Calculated properties

When Cr3 La1 O12 Ti4 (space group Im-3) is calculated with r2SCAN+U, the mean Bader basin volume V_Bader of La is 16.0 Å³, the mean Bader basin volume V_Bader of Cr is 10.6 Å³, the mean Bader basin volume V_Bader of Ti is 7.0 Å³ and the mean Bader basin volume V_Bader of O is 11.6 Å³.
When Co3 Ni1 (space group R-3m) is calculated with DFT-r2SCAN, the mean Bader basin volume V_Bader of Co is 10.7 Å³ and the mean Bader basin volume V_Bader of Ni is 10.8 Å³.
When Cr1 Mg14 O16 V1 (space group P4/mmm) is calculated with r2SCAN+U, the mean Bader basin volume V_Bader of Mg is 4.5 Å³, the mean Bader basin volume V_Bader of Cr is 9.3 Å³, the mean Bader basin volume V_Bader of V is 9.3 Å³ and the mean Bader basin volume V_Bader of O is 13.8 Å³.
When Rh4 Si3 Sr1 (space group P4/mmm) is calculated with DFT-r2SCAN, the mean Bader basin volume V_Bader of Sr is 17.1 Å³, the mean Bader basin volume V_Bader of Rh is 18.9 Å³ and the mean Bader basin volume V_Bader of Si is 13.4 Å³.
When Co5 La12 S1 (space group C2/m) is calculated with r2SCAN+rVV10, the mean Bader basin volume V_Bader of La is 32.8 Å³, the mean Bader basin volume V_Bader of Co is 23.9 Å³ and the mean Bader basin volume V_Bader of S is 25.8 Å³.
When In5 P3 Te3 (space group Pmm2) is calculated with r2SCAN+rVV10, the mean Bader basin volume V_Bader of In is 22.7 Å³, the mean Bader basin volume V_Bader of P is 30.2 Å³ and the mean Bader basin volume V_Bader of Te is 41.3 Å³.
When C20H24N2O10 (space group P-1) is calculated with r2SCAN+rVV10, the mean Bader basin volume V_Bader of C is 8.6 Å³, the mean Bader basin volume V_Bader of H is 4.0 Å³, the mean Bader basin volume V_Bader of O is 17.1 Å³ and the mean Bader basin volume V_Bader of N is 10.4 Å³.
When Ag2 F8 In1 Pb1 (space group P-1) is calculated with DFT-r2SCAN, the mean Bader basin volume V_Bader of Ag is 17.0 Å³, the mean Bader basin volume V_Bader of Pb is 20.6 Å³, the mean Bader basin volume V_Bader of In is 11.3 Å³ and the mean Bader basin volume V_Bader of F is 13.6 Å³.
When CaFe2AsN (space group Cmcm) is calculated with DFT-r2SCAN, the mean Bader basin volume V_Bader of Ca is 12.2 Å³, the mean Bader basin volume V_Bader of Fe is 12.1 Å³, the mean Bader basin volume V_Bader of As is 21.1 Å³ and the mean Bader basin volume V_Bader of N is 14.5 Å³.
When As2 Sb1 Sc4 Se1 (space group P2/m) is calculated with DFT-r2SCAN, the mean Bader basin volume V_Bader of Sc is 11.5 Å³, the mean Bader basin volume V_Bader of Sb is 35.6 Å³, the mean Bader basin volume V_Bader of As is 30.8 Å³ and the mean Bader basin volume V_Bader of Se is 30.7 Å³.
We ran DFT-r2SCAN on KAgHfS3 (space group P21/m) and found that its mean Bader basin volume V_Bader of K is 21.5 Å³, its mean Bader basin volume V_Bader of Ag is 18.4 Å³, its mean Bader basin volume V_Bader of Hf is 12.4 Å³ and its mean Bader basin volume V_Bader of S is 29.5 Å³.
When C2 F3 Li1 N4 Pr2 (space group C2/c) is calculated with DFT-r2SCAN, the mean Bader basin volume V_Bader of Li is 3.5 Å³, the mean Bader basin volume V_Bader of Pr is 16.3 Å³, the mean Bader basin volume V_Bader of C is 5.9 Å³, the mean Bader basin volume V_Bader of N is 15.6 Å³ and the mean Bader basin volume V_Bader of F is 12.6 Å³.
We ran DFT-r2SCAN on Sc5 Zr1 (space group P-62m) and found that its mean Bader basin volume V_Bader of Sc is 18.6 Å³ and its mean Bader basin volume V_Bader of Zr is 52.2 Å³.
We ran r2SCAN+rVV10 on Cl4 K1 Rb2 Tl1 (space group P2/m) and found that its mean Bader basin volume V_Bader of Rb is 28.4 Å³, its mean Bader basin volume V_Bader of K is 21.8 Å³, its mean Bader basin volume V_Bader of Tl is 33.0 Å³ and its mean Bader basin volume V_Bader of Cl is 37.9 Å³.
We ran r2SCAN+rVV10 on Br6 Rh1 Tl1 (space group C2/m) and found that its mean Bader basin volume V_Bader of Tl is 21.2 Å³, its mean Bader basin volume V_Bader of Rh is 14.4 Å³ and its mean Bader basin volume V_Bader of Br is 35.0 Å³.
When B2 Ca1 N1 Rh2 (space group I4/mmm) is calculated with DFT-r2SCAN, the mean Bader basin volume V_Bader of Ca is 12.2 Å³, the mean Bader basin volume V_Bader of Rh is 17.1 Å³, the mean Bader basin volume V_Bader of B is 5.5 Å³ and the mean Bader basin volume V_Bader of N is 14.8 Å³.